DFT results

two-atom system of uncharged Be and Ru in free space, pair energy minus the sum of the isolated-atom energies, lowest state found by scalar-relativistic MP2 (remark: not checked against measurements) -> energy relative to the separated atoms at R = 0.4 Å 724.0 eV, energy relative to the separated atoms at R = 0.45 Å 519.6 eV, energy relative to the separated atoms at R = 0.5 Å 382.0 eV, energy relative to the separated atoms at R = 0.6 Å 218.5 eV, energy relative to the separated atoms at R = 0.7 Å 129.9 eV, energy relative to the separated atoms at R = 0.8 Å 77.32 eV
two-atom system of uncharged Mn and Cu in free space, pair energy minus the sum of the isolated-atom energies, lowest state found by scalar-relativistic ωB97M-V (remark: not checked against measurements) -> energy relative to the separated atoms at R = 0.6 Å 607.7 eV, energy relative to the separated atoms at R = 0.7 Å 341.0 eV, energy relative to the separated atoms at R = 0.8 Å 202.7 eV, energy relative to the separated atoms at R = 0.9 Å 124.0 eV, energy relative to the separated atoms at R = 1 Å 77.06 eV, energy relative to the separated atoms at R = 1.1 Å 48.70 eV
two-atom system of uncharged Li and Mg in free space, pair energy minus the sum of the isolated-atom energies, lowest state found by scalar-relativistic LDA (remark: not checked against measurements) -> energy relative to the separated atoms at R = 0.25 Å 585.9 eV, energy relative to the separated atoms at R = 0.3 Å 411.4 eV, energy relative to the separated atoms at R = 0.35 Å 306.9 eV, energy relative to the separated atoms at R = 0.4 Å 236.2 eV, energy relative to the separated atoms at R = 0.45 Å 182.6 eV, energy relative to the separated atoms at R = 0.5 Å 140.9 eV
two-atom system of uncharged Pd and Ba in free space, pair energy minus the sum of the isolated-atom energies, lowest state found by scalar-relativistic CCSD(T) (remark: not checked against measurements) -> energy relative to the separated atoms at R = 0.6 Å 1956.1 eV, energy relative to the separated atoms at R = 0.7 Å 1136.4 eV, energy relative to the separated atoms at R = 0.9 Å 443.5 eV, energy relative to the separated atoms at R = 1 Å 275.8 eV, energy relative to the separated atoms at R = 1.1 Å 171.3 eV, energy relative to the separated atoms at R = 1.2 Å 106.9 eV